PET-MAD-S 1.6 (machine-learned potential) predicts that the (11-20) surface of IrAuIn4 (space group R-3m) (9.2 Å film) has a surface energy σ of 0.91 J/m².
SevenNet-0 (machine-learned potential) gives a (100)-oriented surface of C49 TiSi2 (3.5 Å thick) a surface energy σ of 1.77 J/m².
SevenNet-l3i5 (machine-learned potential) gives a (001)-oriented surface of cubic MnGe (space group P213) (6.9 Å thick) a surface energy σ of 1.19 J/m².
PBE gives a (100)-oriented surface of orthorhombic RuB2 (space group Pmmn) (8.5 Å thick) (remark: doubtful: it includes the strain energy of another functional's geometry) a surface energy σ of 2.56 J/m².
r2SCAN predicts that a (100)-oriented surface of monoclinic TiNbGe2Si2 (space group C2) (8.5 Å thick) (remark: doubtful: it includes the strain energy of another functional's geometry) has a surface energy σ of 1.75 J/m².
rev-vdW-DF2 predicts that the (11-20) surface of HfNbCN (space group R3m) (4.7 Å film) (remark: doubtful: it includes the strain energy of another functional's geometry) has a surface energy σ of 3.44 J/m².
LDA predicts that a (010)-oriented surface of orthorhombic In2AlAsSb2 (space group Imm2) (13.2 Å thick) has a surface energy σ of 0.54 J/m².
PBEsol gives a (001)-oriented surface of monoclinic InScO3 (space group C2/m) (13.1 Å thick) a surface energy σ of 0.81 J/m².
SevenNet-0 (machine-learned potential) gives the (10-10) surface of ZrTi2N3 (space group P-3m1) (8.0 Å film) a surface energy σ of 2.22 J/m².
LDA gives a (001)-oriented surface of monoclinic ordered Ge0.5Si0.5O2 (space group P21) (21.4 Å thick) (remark: doubtful: it includes the strain energy of another functional's geometry) a surface energy σ of 1.72 J/m².
PBE+D3 gives a (10-10)-oriented surface of β-KBiS2 (4.8 Å thick) (remark: doubtful: it includes the strain energy of another functional's geometry) a surface energy σ of 0.63 J/m².
PBE predicts that a (001)-oriented surface of tetragonal Hf2TiCN2 (space group I4/mmm) (20.6 Å thick) has a surface energy σ of 0.96 J/m².
r2SCAN gives a (11-20)-oriented surface of hexagonal Re3N (space group P-6m2) (5.6 Å thick) a surface energy σ of 3.78 J/m².
PET-OMat-S (machine-learned potential) predicts that a (0001)-oriented surface of hexagonal Mn3Ir (space group P63/mmc) (8.1 Å thick) has a surface energy σ of 2.45 J/m².
PBE gives the (100) surface of LaIrSi3 (space group I4mm) (8.5 Å film) (remark: doubtful: it includes the strain energy of another functional's geometry) a surface energy σ of 1.19 J/m².
PET-MAD-S 1.6 (machine-learned potential) predicts that the (010) surface of monoclinic ZrO2 (space group P21/c) (10.4 Å film) has a surface energy σ of 2.57 J/m². As measured, ZrO2 (monoclinic, P21/c) has a mean surface energy of 1.9 J/m² (surface enthalpy, derived from calorimetric data).